Calculated properties

## La3GeTe2 in Immm
r²SCAN+D4 results
formation energy per atom: -1.65 eV atom⁻¹

## K2MgNiSi2O7 in P312
r²SCAN+U results
formation energy per atom: -2.60 eV atom⁻¹

## ScZr23N32 in Pm
r²SCAN results
formation energy per atom: -1.78 eV atom⁻¹

## La2CoRu in Amm2
r²SCAN results
formation energy per atom: -0.06 eV atom⁻¹

## Ni3PtGe4 in Pm
r²SCAN results
formation energy per atom: -0.31 eV atom⁻¹

## Cs2SiTe3 in C2/m
GGA-PBEsol results
formation energy per atom: -0.68 eV atom⁻¹

## TiO2 in Pmmn, nonmagnetic calculation
r²SCAN results
formation energy per atom: -3.26 eV atom⁻¹
expt.: TiO2 (phase not stated): formation enthalpy -944.7 kJ/mol, or -3.264 eV/atom (298 K)

## Ba3O(CO4) in I4/mcm
r²SCAN results
formation energy per atom: -2.53 eV atom⁻¹

## MgIr3B4 in Cmcm
r²SCAN results
formation energy per atom: -0.33 eV atom⁻¹

## V2OsB2 in Cmmm, no spin
r²SCAN results
formation energy per atom: -0.65 eV atom⁻¹

## PbO in C2/c
HSE results
formation energy per atom: -1.01 eV atom⁻¹
expt.: PbO (α, red, tetragonal, P4/nmm): formation enthalpy -1.1348 eV/atom (298.15 K)

## MgZrN2 in I4_1/amd
r²SCAN results
formation energy per atom: -1.62 eV atom⁻¹

## Y3ThN3F2 in R3m
r²SCAN results
formation energy per atom: -2.50 eV atom⁻¹

## LiSr2BiTe in P63/mmc
r²SCAN+rVV10 results
formation energy per atom: -1.41 eV atom⁻¹

## K3Au in Cmce
r²SCAN+rVV10 results
formation energy per atom: -0.11 eV atom⁻¹

## KTi3Si3As3 in Fmmm
r²SCAN results
formation energy per atom: -0.63 eV atom⁻¹